Simulation summary

When SnSiO4 (space group P63) is calculated with r²SCAN (remark: doubtful: the cell and its end members may not have kept one structure), the excess enthalpy over a mechanical mixture of P6322 SiO2 and P6322 SnO2 is 8.974 meV atom⁻¹.